Simulation summary

According to r²SCAN ΔSCF on r²SCAN+rVV10 geometries, a surface Zn atom (bonded to 3 O, and to F of the adsorbate; 1.4 Å below the adsorbate-free surface's top heavy atom; one of 2 alike) beside reacted NF3 (split into NO (with O from the slab, on O) and 3 × F (on Zn)) on hydroxyl-terminated wurtzite ZnO(0001) with bridging OH at a surface density of 5.6 nm⁻² (coverage 0.92 per nm²) (remark: its lab check passed, but had no case like this; the slab has an unscreened polarization field; the slab's own field lowers the top's lines by roughly 0.2 eV against the substrate's; other products may be lower) has a ΔBE(Zn 2p3/2) vs. the substrate peak of 0.35 eV and an initial-state component of the Zn 2p3/2 binding energy shift with respect to the substrate line of 0.07 eV.